PBE+U gives Sr<sub>3</sub>VSnO<sub>7</sub> (space group #107) a lattice constant a of 4.054 Å and a lattice constant c of 20.39 Å.
LAK predicts that beta-lead difluoride (-1.5% biaxial strain in the (111) plane) has an energy relative to the unstrained cell of 3.108 meV/atom and a mean in-plane stress, positive in tension of -1.579 GPa.
DFT-PBE predicts that Al<sub>2</sub>Ru (space group #164) has a volume of 15 Å³ per atom.
DFT-PBE predicts that silicon dioxide (space group #5) (+0.75% biaxial strain in the (001) plane) has an electron effective mass of 0.58 electron masses. Experiment gives SiO2 (amorphous) an electron mass of 0.5 m_e (film, tunnelling effective mass, thermally grown thin oxide, Fowler-Nordheim tunnelling).